Calculated properties

r2SCAN predicts that Ca2AgGe2 (space group P4/mbm) has an unscreened Drude plasma frequency ħω_p of 3.64 eV, a lowest of the three principal unscreened plasma energies of 2.65 eV, a lowest plasmon excitation energy of 12.96 eV, a solar absorptance at zero transmittance of 51 %, a daylight transmission at 10 nm thickness of 35 % and a width of the hyperbolic region of 0.00 eV.
r2SCAN+rVV10 gives Cs3InP2 (space group P-1) an average Bader volume of Cs of 39.7 Å³, an average Bader volume of In of 24.3 Å³ and an average Bader volume of P of 40.8 Å³.
r2SCAN predicts that CaPaNi2P2 (space group P-3m1) has a worst-axis ρ<sub>0λ</sub> of 86.4 ×10⁻¹⁶ Ω m².
r2SCAN gives Ca2Y2Pd3 (space group R-3m) a real part of the dielectric function at 633 nm of -8.0 and an imaginary relative permittivity (2nk) at 633 nm of 13.
r2SCAN+rVV10 shifted to the HSE06 gap gives PtSe<sub>2</sub>O<sub>5</sub> (space group C2/c, no. 15) a zero-frequency electronic refractive index of 2.13, an ε<sub>inf</sub> of 4.54, a real part of the complex refractive index at 589 nm of 2.21, a zero-frequency electronic birefringence Δn(0) of 0.139, an optical birefringence at 589 nm of 0.180 and a threshold energy for direct absorption of 1 per micrometer of 3.07 eV.
r2SCAN gives SrCrN<sub>3</sub> (space group Cmcm, no. 63) a saturation magnetization of 0.17 T and a P(E<sub>F</sub>) of 69 %.
r2SCAN predicts that YZr<sub>2</sub>Pt<sub>9</sub> (space group P4/mmm, no. 123) has a 4d-projected electron count per Y site in the occupied bands of 2.2, a normalized first moment of the occupied Y 4d projected density of states about E<sub>F</sub> of -3.52 eV, a 4d-projected electron count per Zr site in the occupied bands of 2.9, a normalized first moment of the occupied Zr 4d projected density of states about E<sub>F</sub> of -3.77 eV, a 5d-projected electron count per Pt site in the occupied bands of 9.0 and a normalized first moment of the occupied Pt 5d projected density of states about E<sub>F</sub> of -3.46 eV.
r2SCAN predicts that Sc<sub>8</sub>C<sub>3</sub>Se<sub>2</sub> (space group C2/m, no. 12) has an electric field gradient V<sub>zz</sub> at Se of 4.36 ×10²¹ V/m² and a (V<sub>xx</sub> − V<sub>yy</sub>)/V<sub>zz</sub> at the Se site of 0.95.
r2SCAN shifted to the HSE06 gap gives AlTiNbO<sub>6</sub> (space group P4<sub>2</sub>nm, no. 102) a zero-frequency electronic refractive index of 2.26, an ε<sub>inf</sub> of 5.09, a real part of the complex refractive index at 589 nm of 2.34, a zero-frequency electronic birefringence Δn(0) of 0.149, an optical birefringence at 589 nm of 0.160 and an Abbe's number of 20.
r2SCAN+U predicts that K<sub>2</sub>Pu<sub>2</sub>O<sub>7</sub> (space group P2<sub>1</sub>/m, no. 11) has a magnetization M of 0.4 Bohr magnetons per atom.
r2SCAN+rVV10 predicts that PbGe<sub>2</sub>Br<sub>6</sub> (space group C2/m, no. 12) has an effective mass of electrons in the layer plane of 0.32 m₀, a conduction-band density-of-states effective mass of 0.59 m₀, an effective density of states in the conduction band at 300 K of 1.1e+19 cm^-3, an energy difference between the first and second conduction bands of 0.52 eV, a m<sub>h</sub>* of 1.7 m₀ and a hole mass m<sub>h</sub> along the layers of 1.9 m₀.
r2SCAN+U predicts that orthorhombic RbFeO<sub>2</sub> has an average Bader volume of Rb of 24.2 Å³, an average Bader volume of Fe of 9.7 Å³ and an average Bader volume of O of 16.7 Å³.